DFT results

crystal	space group	case	experiment	functional	remark	electron effective mass [m0]
21R-SiC	R3m	-	SiC (α, P63mc): electron mass = 0.6 m_e (averaged effective mass)	PBE+D3	-	0.52
rock-salt PbSe	-	-1% isotropic strain within the (111) plane	unstrained PbSe (NaCl type, Fm-3m): electron mass = 0.3 m_e (300 K, density-of-states)	PBE	doubtful: the gap is so narrow that the bands may be inverted	0.13
Zn₅SSe₂Te₂	Imm2, No. 44	uniaxially strained by -2.4% along [100]	-	LDA	-	0.08
HfZr₂SiO₈	Pmmm, No. 47	under 7.5 GPa	-	PBEsol	-	0.58
KYSn₂O₆	I-42m, No. 121	-	-	PBEsol	-	0.31
Sr₂HfTiO₆	P4/mmm, No. 123	uniaxially strained by +1% along [100]	-	PBE+U	-	0.65
MgZnSSe	P3m1, No. 156	under 1.5 GPa	-	PBEsol+U	-	0.18
β-Si₃N₄	P6₃/m, No. 176	+2.25% biaxial (11-20) strain at constant perpendicular cell length	Si3N4 (amorphous): electron mass = 0.5 m_e (film, approximate value)	GFN1-xTB (tight binding)	-	1.34
ordered In₀.₅Al₁.₅O₃	R-3, No. 148	R3 chemical order, 12% hetero-pairs	-	PBEsol	-	0.38
Sr₆CGeO₂	Imm2, No. 44	-	-	PBEsol	-	0.23
NaLiTaVO₆	R3, No. 146	+2.4% isotropic strain within the (11-20) plane	-	LDA	doubtful	1.91
SnSi4C5	R3m	-1% biaxial strain in the (10-10) plane	-	LDA	doubtful: the gap is so narrow that the bands may be inverted	0.31
Cu2S	P43212	-1% uniaxial strain along [110]	-	LDA	-	0.25
Sc2In2GaN5	R3m	+1.5% biaxial strain in the (0001) plane, other dimensions held	-	LDA	-	0.45
Li₂TaNbO₆	R3, No. 146	under uniaxial strain of +3.6% in the [0001] direction, other dimensions fixed	-	LDA	-	1.09
delafossite CuAlO2	R-3m	-0.8% biaxial strain in the (0001) plane	-	PBEsol	-	0.68